| Formula | Case | Functional | Remark | Result |
|---|---|---|---|---|
| amorphous phase of InGaZnO₄ (3 K/ps quench) | Ga atom (neighbours O at 1.81, 1.83 and 1.92 Å; H at 1.65 Å; nearest metal Zn at 3.06 Å; 1.65 Å from the defect) at an O vacancy holding two H (charge +2; as one H on metal and a hydroxyl; the missing O was bonded to 1 In, 1 Ga and 2 Zn; nearest metals Ga at 1.9 Å, Zn at 2.1 Å, Zn at 2.5 Å, In at 2.6 Å and Ga at 3.5 Å) | HSE06 on r²SCAN geometries | such values missed their lab check; a learned potential made the glass; includes a lasting rearrangement of the glass | ⁷¹Ga C_Q -14.8 MHz; asymmetry parameter of the nuclear quadrupole interaction 0.21 |
| dehydrated amorphous SiO₂ with strained, exposed Si sites and 1.4 free OH/nm² | O atom (bonded to Mo) of intact adsorbed MoOCl4, adsorbate coverage of 0.69 per nm² | r²SCAN ΔSCF on r²SCAN+rVV10 geometries | not checked against measurements; one small patch, and a learned potential made the glass; the surface is metastable, as it has a lower form; at best metastable, as a reacted form is lower; less sure, as electrons probably drifted into a level that the hole pulls down | ΔE_B(O 1s) relative to Mo-bonded O in MoOCl₄ gas -0.57 eV; screening contribution to the O 1s binding energy shift with respect to O bound to Mo in gaseous MoOCl₄ -0.96 eV |
| freestanding HfO₂ membrane with (001) faces and 2 cation layers, derived from the polar oIII polymorph (Pca2_1) | P along [001], double-sided H₂O adsorption (2 per face) with 1 H⁺ removed at P+ and re-adsorbed at P−, all per 26 Å² cell | r²SCAN on r²SCAN+rVV10 geometries | not checked against measurements; rough, as the bare film leaves this phase | cumulative H₂O adsorption energy per cell on the initially bare film (negative if energetically favoured) -5.429 eV |
| bare Ru(0001) | reaction Ru(chd)(CO)3 → C9H7O3Ru* + H* (by C-H scission; Ru(chd)(CO)3 = tricarbonyl(1,3-cyclohexadiene)ruthenium) at a full inhibitor layer of acetylacetone (enol) (bound by Hacac → C5H7O2* + ½ H2; 2.5 per nm²), less one molecule per cell,, 1.57 nm² cell | r²SCAN+rVV10 | - | reacting C-H distance at the transition state 1.46 Å; reacting H-Ru distance at the transition state 1.80 Å; reacting C-Ru distance at the transition state 2.21 Å |
| reaction Mo((CH3)3CN)2Cl2* + Zn(C2H5)2* → Mo((CH3)3CN)2Cl* + Zn(C2H5)2Cl* on Mo(110) | - | RPBE//rev-vdW-DF2 | close to its periodic image, so may depend on the cell's size; the barrier may be far too high, as the path may not begin at the reactant's lowest pose; only an estimate, as no saddle converged; a reactant or product has no intact minimum | barrier height from the separately adsorbed reactants 2.04 eV |
| gaseous NbBr3 | name: niobium tribromide | ωB97M-V without VV10//ωB97X-D3(BJ) | - | dipole moment 0.93 D |
| I_Rh defect 5.2 Å below the Rh(110) surface | - | BEEF-vdW on rescaled rev-vdW-DF2 geometries | the same calculation in rev-vdW-DF2 missed its lab check on pure metals | E_sub (I from HI(g) − ½H₂(g), Rh to Rh(s)) 2.20 eV |
| bare Ir(111) | surface Ir atom (bonded to 9 Ir, and to O of the adsorbate; 0.1 Å above the adsorbate-free surface's top heavy atom) beside intact adsorbed MoO2Cl2, coverage 0.98 per nm² | r²SCAN ΔSCF on r²SCAN+rVV10 geometries | its lab check passed, but had no case like this; partly dissociated, with a bond stretched by over 18%; at best metastable, as a reacted form is lower | iridium 4f7/2 electron binding energy below the Fermi level after calibration against a single experimental peak 60.76 eV; Ir 4f7/2 chemical shift referenced to the substrate's own Ir 4f7/2 line -0.05 eV; Ir 4f7/2 initial-state shift vs. the substrate line -0.07 eV; Ir 4f7/2 final-state shift vs. the substrate line 0.02 eV |
| mixed H/Br-terminated Si(111), made from the one-H-per-top-Si-atom surface by replacing 0.9 H per nm² with Br | removal of one surface atom as SiBr(g), lateral cell area of 1.15 nm² | HSE06//r²SCAN+rVV10 | not checked against measurements; an upper bound | removal energy of the most easily removed site found, with surface species providing any ligands 6.29 eV |